Calculated properties

r2SCAN+rVV10 predicts that ZnNa2Ge (Cmcm) has a formation energy of -0.19 eV per atom.
HSE06 gives Zn7CdSe8 (F-43m) a formation energy of -0.85 eV per atom.
rev-vdW-DF2 predicts that In2Mg2Te5 (P-3m1) has a formation energy of -0.53 eV per atom.
r2SCAN gives YMg2In3 (Immm) a formation energy of -0.27 eV per atom.
r2SCAN predicts that Ir2Hf (I41/amd) has a formation energy of -0.92 eV per atom.
r2SCAN+rVV10 predicts that Y2CaS4 (Pnma) has a formation energy of -2.45 eV per atom.
r2SCAN+rVV10 predicts that Ag3CsTe2 (C2/m) has a formation energy of -0.48 eV per atom.
r2SCAN predicts that SnPd3Sc (Pnma) has a formation energy of -0.81 eV per atom.
r2SCAN+rVV10 predicts that BaAs2 (Pc) has a formation energy of -0.99 eV per atom.
r2SCAN gives HgCu4Nd (F-43m) a formation energy of -0.21 eV per atom.
r2SCAN predicts that Mg2SiO4 (P-3m1) has a formation energy of -3.01 eV per atom. In the lab, Mg2SiO4 (Pnma) shows a formation enthalpy of -520.53 kcal/mol (298 K).
HSE06 gives Pt2La2O7 (Fd-3m) a formation energy of -1.97 eV per atom.
r2SCAN predicts that Gd4Si3 (I-43d) has a formation energy of -0.74 eV per atom.
r2SCAN gives TaGaSr2O6 (P4/mcc) a formation energy of -3.02 eV per atom.
r2SCAN+U predicts that monoclinic NiLuO3 has a formation energy of -2.48 eV per atom.
HSE06 gives InScS3 (Cmc21) a formation energy of -1.39 eV per atom.
r2SCAN gives RuYCaSrO6 (P21) a formation energy of -2.72 eV per atom.
r2SCAN gives zircon-type HfSiO4 a formation energy of -3.47 eV per atom. As measured, it has a formation enthalpy of -2050.6 kJ/mol (hafnon (zircon structure), 298 K, drop solution calorimetry).
r2SCAN predicts that GaMg2PN4 (Pc) has a formation energy of -1.01 eV per atom.
r2SCAN gives InAsO3 (Pnma) a formation energy of -1.51 eV per atom.
r2SCAN predicts that zircon-type YAsO4 (I41/amd) has a formation energy of -2.61 eV per atom.
r2SCAN gives Pd3LaSe4 (Pm-3n) a formation energy of -0.99 eV per atom.
r2SCAN predicts that InRhCa4 (P21/m) (without spin polarization) has a formation energy of -0.35 eV per atom.
r2SCAN predicts that double perovskite BiLuSr2O6 has a formation energy of -2.67 eV per atom.